Within SevenNet-0 (machine-learned potential), a neutral missing O atom (site 2 of 5) in Bi2Se3O10 (space group No. 15) (30-atom cell, chemical potentials of the pure elements) is found to have a ΔEf of 0.58 eV.

In-site Zn (next to 3 As and 1 P) in In5P3As2 (space group No. 44) (20% Zn-doped) was studied in DFT (PBE), where its unit cell dimension a equals 4.180 Å, its unit cell dimension b equals 21.09 Å, its lattice constant c equals 5.939 Å, its average nearest-neighbor distance at the 4-coordinate dopant site equals 2.467 Å and its relative change in mean atomic volume equals -4.803 %.

A two-dimensional (2D) nanosheet of SnHfSe4 was studied in DFT (PBEsol), where its work function Φ equals 5.78 eV.

Bi substituting for Ge (next to 3 Ge and 1 Si) in Ge2Si3 (space group C2/m) (1 in 12) was studied in DFT (PBE), where its substitution energy E_sub equals 1.53 eV.

The (10-10) facet of Pb6S5Se (space group No. 164) (film thickness 3.6 Å) was studied in DFT (PBEsol), where its ionization energy equals 4.56 eV.

Within SevenNet-l3i5 (machine-learned potential), Pb2CGe (space group No. 160) is found to have a lowest zone-centre optic mode frequency (negative when imaginary) of 36.17 cm-1.

Te-site As (site 6 of 7) in W4SeTe7 (space group No. 8) (substitution level 1/14) was studied in r²SCAN+rVV10, where its unit cell dimension a equals 28.57 Å, its unit cell dimension b equals 3.498 Å, its lattice constant c equals 6.061 Å, its average nearest-neighbor distance at the 3-coordinate dopant site equals 2.540 Å and its relative change in mean atomic volume equals -1.668 %.

The (10-10) surface of LuF3 (space group P-3m1) (10.1 Å film) was studied in DFT (PBE), where its ionization energy equals 8.96 eV.